Computed values

[r²SCAN] PrCuPb (#194): partial DOS of Pr 5d states at E_F per eV and Pr atom = 0.49, partial DOS of Cu 3d states at E_F per eV and Cu atom = 0.061, partial DOS of Pb 6s states at E_F per eV and Pb atom = 0.005, partial DOS of Pb 6p states at E_F per eV and Pb atom = 0.11
[r²SCAN] Mn5Pt6Ga (Immm): partial DOS of Mn 3d states at E_F per eV and Mn atom = 0.21, partial DOS of Pt 5d states at E_F per eV and Pt atom = 0.15, partial DOS of Ga 4s states at E_F per eV and Ga atom = 0.061, partial DOS of Ga 4p states at E_F per eV and Ga atom = 0.31
[r²SCAN] CrPd12Bi3 (#123): partial DOS of Cr 3d states at E_F per eV and Cr atom = 1.25, partial DOS of Pd 4d states at E_F per eV and Pd atom = 0.24, partial DOS of Bi 6s states at E_F per eV and Bi atom = 0.024, partial DOS of Bi 6p states at E_F per eV and Bi atom = 0.33
[r²SCAN+U] cubic perovskite SrFeO3: partial DOS of Sr 4d states at E_F per eV and Sr atom = 0.002, partial DOS of Fe 3d states at E_F per eV and Fe atom = 0.11, partial DOS of O 2p states at E_F per eV and O atom = 0.13
[r²SCAN] HfPd2Cu (#59): partial DOS of Hf 5d states at E_F per eV and Hf atom = 0.73, partial DOS of Pd 4d states at E_F per eV and Pd atom = 0.13, partial DOS of Cu 3d states at E_F per eV and Cu atom = 0.088
[r²SCAN] Rh7Ir2 (#162): partial DOS of Rh 4d states at E_F per eV and Rh atom = 1.07, partial DOS of Ir 5d states at E_F per eV and Ir atom = 0.94
[r²SCAN+rVV10] Y4BiAs2 (#63): partial DOS of Y 4d states at E_F per eV and Y atom = 0.76, partial DOS of Bi 6s states at E_F per eV and Bi atom = 0.004, partial DOS of Bi 6p states at E_F per eV and Bi atom = 0.083, partial DOS of As 4s states at E_F per eV and As atom = 0.004, partial DOS of As 4p states at E_F per eV and As atom = 0.063
[r²SCAN] Zr3Cu (#63): partial DOS of Zr 4d states at E_F per eV and Zr atom = 1.15, partial DOS of Cu 3d states at E_F per eV and Cu atom = 0.12
[r²SCAN] RbLi4Ag3Cl12 (#204): partial DOS of Ag 4d states at E_F per eV and Ag atom = 1.32, partial DOS of Cl 3p states at E_F per eV and Cl atom = 0.88
[r²SCAN] Ca8Pt2Si (Cm): partial DOS of Ca 3d states at E_F per eV and Ca atom = 0.37, partial DOS of Pt 5d states at E_F per eV and Pt atom = 0.058, partial DOS of Si 3p states at E_F per eV and Si atom = 0.41
[r²SCAN] V3Mo3Ge2 (#155): partial DOS of V 3d states at E_F per eV and V atom = 0.60, partial DOS of Mo 4d states at E_F per eV and Mo atom = 0.37, partial DOS of Ge 4s states at E_F per eV and Ge atom = 0.007, partial DOS of Ge 4p states at E_F per eV and Ge atom = 0.052
[r²SCAN] Ce3Pb2Sn5 (#65): partial DOS of Ce 5d states at E_F per eV and Ce atom = 0.38, partial DOS of Ce 4f states at E_F per eV and Ce atom = 0.67, partial DOS of Pb 6s states at E_F per eV and Pb atom = 0.038, partial DOS of Pb 6p states at E_F per eV and Pb atom = 0.41, partial DOS of Sn 5s states at E_F per eV and Sn atom = 0.049, partial DOS of Sn 5p states at E_F per eV and Sn atom = 0.29
[r²SCAN] Y3IrAl3SnGe (#174): partial DOS of Y 4d states at E_F per eV and Y atom = 0.42, partial DOS of Ir 5d states at E_F per eV and Ir atom = 0.20, partial DOS of Al 3p states at E_F per eV and Al atom = 0.12, partial DOS of Sn 5s states at E_F per eV and Sn atom = 0.007, partial DOS of Sn 5p states at E_F per eV and Sn atom = 0.080, partial DOS of Ge 4s states at E_F per eV and Ge atom = 0.009
[r²SCAN] YMn6As4 (#187): partial DOS of Y 4d states at E_F per eV and Y atom = 0.30, partial DOS of Mn 3d states at E_F per eV and Mn atom = 0.48, partial DOS of As 4s states at E_F per eV and As atom = 0.014, partial DOS of As 4p states at E_F per eV and As atom = 0.12
[r²SCAN] Nb10Si6C (#162): partial DOS of Nb 4d states at E_F per eV and Nb atom = 0.74, partial DOS of Si 3p states at E_F per eV and Si atom = 0.10, partial DOS of C 2p states at E_F per eV and C atom = 0.067
[r²SCAN] Ti2Rh5Ir (#55): partial DOS of Ti 3d states at E_F per eV and Ti atom = 0.65, partial DOS of Rh 4d states at E_F per eV and Rh atom = 0.60, partial DOS of Ir 5d states at E_F per eV and Ir atom = 0.65
[r²SCAN] CuAg2ZnGa (#44): partial DOS of Cu 3d states at E_F per eV and Cu atom = 0.091, partial DOS of Ag 4d states at E_F per eV and Ag atom = 0.048, partial DOS of Zn 3d states at E_F per eV and Zn atom = 0.006, partial DOS of Ga 4s states at E_F per eV and Ga atom = 0.069, partial DOS of Ga 4p states at E_F per eV and Ga atom = 0.42
[r²SCAN+rVV10] MnScSn2Te5 (Cmc21): partial DOS of Mn 3d states at E_F per eV and Mn atom = 0.18, partial DOS of Sc 3d states at E_F per eV and Sc atom = 0.13, partial DOS of Sn 5s states at E_F per eV and Sn atom = 0.13, partial DOS of Sn 5p states at E_F per eV and Sn atom = 0.11, partial DOS of Te 5s states at E_F per eV and Te atom = 0.004, partial DOS of Te 5p states at E_F per eV and Te atom = 0.36
[r²SCAN] MgAu6Ge2 (#12): partial DOS of Au 5d states at E_F per eV and Au atom = 0.076, partial DOS of Ge 4s states at E_F per eV and Ge atom = 0.073, partial DOS of Ge 4p states at E_F per eV and Ge atom = 0.40
[r²SCAN] ordered Ta0.5Nb0.5Au2 (#65): partial DOS of Ta 5d states at E_F per eV and Ta atom = 1.01, partial DOS of Nb 4d states at E_F per eV and Nb atom = 1.14, partial DOS of Au 5d states at E_F per eV and Au atom = 0.13
[r²SCAN] Ti5Co4Ga (#123): partial DOS of Ti 3d states at E_F per eV and Ti atom = 0.69, partial DOS of Co 3d states at E_F per eV and Co atom = 0.16, partial DOS of Ga 4s states at E_F per eV and Ga atom = 0.005, partial DOS of Ga 4p states at E_F per eV and Ga atom = 0.052
[r²SCAN] Sr3MnN3 (P63/m): partial DOS of Sr 4d states at E_F per eV and Sr atom = 0.15, partial DOS of Mn 3d states at E_F per eV and Mn atom = 1.25, partial DOS of N 2p states at E_F per eV and N atom = 0.45
[r²SCAN] Ca2RhPt3Sb4 (#115): partial DOS of Ca 3d states at E_F per eV and Ca atom = 0.35, partial DOS of Rh 4d states at E_F per eV and Rh atom = 1.14, partial DOS of Pt 5d states at E_F per eV and Pt atom = 0.37, partial DOS of Sb 5s states at E_F per eV and Sb atom = 0.085, partial DOS of Sb 5p states at E_F per eV and Sb atom = 0.47
[r²SCAN] Nb2W6Mo3 (#12): partial DOS of Nb 4d states at E_F per eV and Nb atom = 0.41, partial DOS of W 5d states at E_F per eV and W atom = 0.35, partial DOS of Mo 4d states at E_F per eV and Mo atom = 0.38
[r²SCAN] ZrMnAs (#139): partial DOS of Zr 4d states at E_F per eV and Zr atom = 0.63, partial DOS of Mn 3d states at E_F per eV and Mn atom = 0.50, partial DOS of As 4s states at E_F per eV and As atom = 0.008, partial DOS of As 4p states at E_F per eV and As atom = 0.076
[r²SCAN] IrCuIn4 (#140): partial DOS of Ir 5d states at E_F per eV and Ir atom = 0.56, partial DOS of Cu 3d states at E_F per eV and Cu atom = 0.13, partial DOS of In 5s states at E_F per eV and In atom = 0.12, partial DOS of In 5p states at E_F per eV and In atom = 0.38
[r²SCAN] Y3Mg2AgAu3 (#38): partial DOS of Y 4d states at E_F per eV and Y atom = 1.22, partial DOS of Ag 4d states at E_F per eV and Ag atom = 0.038, partial DOS of Au 5d states at E_F per eV and Au atom = 0.064
[r²SCAN] La2Mg16Pd (#160): partial DOS of La 5d states at E_F per eV and La atom = 1.72, partial DOS of La 4f states at E_F per eV and La atom = 0.11, partial DOS of Pd 4d states at E_F per eV and Pd atom = 0.16
[r²SCAN] CaPd3Bi (Imma): partial DOS of Ca 3d states at E_F per eV and Ca atom = 0.14, partial DOS of Pd 4d states at E_F per eV and Pd atom = 0.23, partial DOS of Bi 6s states at E_F per eV and Bi atom = 0.056, partial DOS of Bi 6p states at E_F per eV and Bi atom = 0.37
[r²SCAN] Y2MgIn (#123): partial DOS of Y 4d states at E_F per eV and Y atom = 1.25, partial DOS of In 5s states at E_F per eV and In atom = 0.004, partial DOS of In 5p states at E_F per eV and In atom = 0.22
[r²SCAN] Ca3Zn6Ga5 (#59): partial DOS of Ca 3d states at E_F per eV and Ca atom = 0.34, partial DOS of Zn 3d states at E_F per eV and Zn atom = 0.010, partial DOS of Ga 4s states at E_F per eV and Ga atom = 0.035, partial DOS of Ga 4p states at E_F per eV and Ga atom = 0.38
[r²SCAN] Ti2FeRu4RhB2 (#10): partial DOS of Ti 3d states at E_F per eV and Ti atom = 0.39, partial DOS of Fe 3d states at E_F per eV and Fe atom = 0.32, partial DOS of Ru 4d states at E_F per eV and Ru atom = 0.43, partial DOS of Rh 4d states at E_F per eV and Rh atom = 0.32, partial DOS of B 2p states at E_F per eV and B atom = 0.086